Calculated properties

rev-vdW-DF2 gives MoO$_{2}$F$_{2}$ on C$_{2}$H$_{5}$/Mo(110) at a precoverage of 3.6 C$_{2}$H$_{5}$/nm² (cell cross-section 1.12 nm^2) a shortest Mo_ads–Mo_surf distance of 2.45 Å, a minimum adsorbate–surface O–Mo distance of 2.05 Å, a d$_{max}$(Mo-F) within the adsorbate of 1.94 Å and a d$_{max}$(Mo-O) within the adsorbate of 1.99 Å.